First-principles data

Formula, Case, Theory, Remark, "E_B(Al 2p3/2) (adsorbate-free surface E_vac = 0, calibrated to one experimental line) [eV]"
(0001)-oriented α-Al2O3 with its surface hydroxylated to 15.3 bridging OH per nm², "Al atom (in C2H6AlO3; bonded to 2 C and O, and to 2 O of the surface) of the adsorbed product of the step O-AlMe2* + O3 → O-AlMe(CH2-OOOH)* (earlier: AlMe3 monomer binds at O-H and loses Me as CH4), areal coverage of 0.73 per square nanometer", PBEsol ΔSCF on r2SCAN+rVV10 geometries, "its lab check passed, but had no case like this; its calibration, in a metal, may not carry over; the product may have lower forms", 77.14